DFT results

We ran r²SCAN+rVV10 on AgGaTe2 (I-42d) (at 300 K) and found that its frequency below which heat is carried (50%) is 22 cm-1 and its frequency below which heat is carried (90%) is 75 cm-1.

When Be5Te3Se2 (I-4m2) (at 600 K) is calculated with r2SCAN meta-GGA, the frequency below which heat is carried (50%) is 79 cm-1 and the frequency below which heat is carried (90%) is 139 cm-1.

We ran r2SCAN meta-GGA on monoclinic FeTh2S5 (C2/c) (evaluated at temperature T = 300 K) and found that its frequency below which heat is carried (50%) is 39 cm-1 and its frequency below which heat is carried (90%) is 92 cm-1.

We ran r²SCAN+U on orthorhombic CuFeO(PO4) (Pnma) (evaluated at temperature T = 300 K) and found that its frequency below which heat is carried (50%) is 68 cm-1 and its frequency below which heat is carried (90%) is 182 cm-1.

We ran r2SCAN meta-GGA on orthorhombic Co2Ge (Pnma) (evaluated at temperature T = 600 K) and found that its frequency below which heat is carried (50%) is 85 cm-1 and its frequency below which heat is carried (90%) is 216 cm-1.

When RhSbSe (P213) (at 300 K) is calculated with r2SCAN meta-GGA, the frequency below which heat is carried (50%) is 67 cm-1 and the frequency below which heat is carried (90%) is 148 cm-1.

We ran r²SCAN+U on tetragonal BiCrWO6 (P4_2nm) (evaluated at temperature T = 600 K) and found that its frequency below which heat is carried (50%) is 62 cm-1 and its frequency below which heat is carried (90%) is 445 cm-1.

We ran r2SCAN meta-GGA on CaHfWO6 (P-31c) (at 600 K) and found that its frequency below which heat is carried (50%) is 57 cm-1 and its frequency below which heat is carried (90%) is 204 cm-1.

When monoclinic Ca2PtAlO6 (P2_1/c) (evaluated at temperature T = 300 K) is calculated with r2SCAN meta-GGA, the frequency below which heat is carried (50%) is 82 cm-1 and the frequency below which heat is carried (90%) is 169 cm-1.

When orthorhombic Nd3Si2O8Cl (Pnma) (evaluated at temperature T = 600 K) is calculated with r2SCAN meta-GGA, the frequency below which heat is carried (50%) is 61 cm-1 and the frequency below which heat is carried (90%) is 181 cm-1.

When orthorhombic KNa2BO3 (Pmmn) (evaluated at temperature T = 300 K) is calculated with r2SCAN meta-GGA, the frequency below which heat is carried (50%) is 66 cm-1 and the frequency below which heat is carried (90%) is 217 cm-1.

We ran r²SCAN+rVV10 on trigonal CaMg2Sb2 (P-3m1) (evaluated at temperature T = 300 K) and found that its frequency below which heat is carried (50%) is 49 cm-1 and its frequency below which heat is carried (90%) is 99 cm-1.

When rhombohedral Gd3InO6 (R-3) (evaluated at temperature T = 300 K) is calculated with r2SCAN meta-GGA, the frequency below which heat is carried (50%) is 50 cm-1 and the frequency below which heat is carried (90%) is 123 cm-1.

When NiSeS (P213) (at 600 K) is calculated with r2SCAN meta-GGA, the frequency below which heat is carried (50%) is 72 cm-1 and the frequency below which heat is carried (90%) is 130 cm-1.

We ran r²SCAN+rVV10 on monoclinic IrSbSe4 (C2/m) (evaluated at temperature T = 600 K) and found that its frequency below which heat is carried (50%) is 59 cm-1 and its frequency below which heat is carried (90%) is 115 cm-1.

We ran r2SCAN meta-GGA on Li16Nb2ON8 (R-3) (at 600 K) and found that its frequency below which heat is carried (50%) is 92 cm-1 and its frequency below which heat is carried (90%) is 231 cm-1.

We ran r2SCAN meta-GGA on monoclinic Li2ZnGeS4 (Pc) (evaluated at temperature T = 600 K) and found that its frequency below which heat is carried (50%) is 45 cm-1 and its frequency below which heat is carried (90%) is 81 cm-1.

When tetragonal BeZnGe2As4 (I-42m) (evaluated at temperature T = 300 K) is calculated with r2SCAN meta-GGA, the frequency below which heat is carried (50%) is 53 cm-1 and the frequency below which heat is carried (90%) is 110 cm-1.

We ran r2SCAN meta-GGA on tetragonal AgAuF4 (I4/mcm) (evaluated at temperature T = 300 K) and found that its frequency below which heat is carried (50%) is 35 cm-1 and its frequency below which heat is carried (90%) is 112 cm-1.

When monoclinic NdS2 (P2_1/c) (evaluated at temperature T = 600 K) is calculated with r2SCAN meta-GGA, the frequency below which heat is carried (50%) is 52 cm-1 and the frequency below which heat is carried (90%) is 136 cm-1.

When Ba3ZnNb2O9 (P-3m1) (at 300 K) is calculated with r2SCAN meta-GGA, the frequency below which heat is carried (50%) is 73 cm-1 and the frequency below which heat is carried (90%) is 301 cm-1.

When trigonal Sr2CaS3 (P-3m1) (evaluated at temperature T = 600 K) is calculated with r²SCAN+rVV10, the frequency below which heat is carried (50%) is 67 cm-1 and the frequency below which heat is carried (90%) is 157 cm-1.

When Mg3Si4O10(OH)2 (P-1) (at 300 K) is calculated with r²SCAN+rVV10, the frequency below which heat is carried (50%) is 131 cm-1 and the frequency below which heat is carried (90%) is 274 cm-1.

When trigonal ScWMoO6 (P-31c) (evaluated at temperature T = 600 K) is calculated with r²SCAN+U, the frequency below which heat is carried (50%) is 59 cm-1 and the frequency below which heat is carried (90%) is 183 cm-1.

We ran r2SCAN meta-GGA on Mn3Co20B6 (Fm-3m) (at 600 K) and found that its frequency below which heat is carried (50%) is 74 cm-1 and its frequency below which heat is carried (90%) is 169 cm-1.

We ran r2SCAN meta-GGA on monoclinic LiHoO2 (P2_1/c) (evaluated at temperature T = 600 K) and found that its frequency below which heat is carried (50%) is 57 cm-1 and its frequency below which heat is carried (90%) is 241 cm-1.

When cubic BaSnO3 (Pm-3m) (evaluated at temperature T = 300 K) is calculated with r2SCAN meta-GGA, the frequency below which heat is carried (50%) is 90 cm-1 and the frequency below which heat is carried (90%) is 264 cm-1.

When rhombohedral BaCo2(PO4)2 (R-3) (evaluated at temperature T = 300 K) is calculated with r²SCAN+U, the frequency below which heat is carried (50%) is 61 cm-1 and the frequency below which heat is carried (90%) is 218 cm-1.

When monoclinic SnAs2O4 (P2_1/c) (evaluated at temperature T = 300 K) is calculated with r2SCAN meta-GGA, the frequency below which heat is carried (50%) is 30 cm-1 and the frequency below which heat is carried (90%) is 387 cm-1.

When cubic CsVN2 (Fd-3m) (evaluated at temperature T = 300 K) is calculated with r2SCAN meta-GGA, the frequency below which heat is carried (50%) is 217 cm-1 and the frequency below which heat is carried (90%) is 366 cm-1.

We ran r²SCAN+rVV10 on hexagonal Ba4OCl6 (P6_3mc) (evaluated at temperature T = 300 K) and found that its frequency below which heat is carried (50%) is 26 cm-1 and its frequency below which heat is carried (90%) is 92 cm-1.

When BaMg3GeN4 (Cm) (at 600 K) is calculated with r2SCAN meta-GGA, the frequency below which heat is carried (50%) is 64 cm-1 and the frequency below which heat is carried (90%) is 324 cm-1.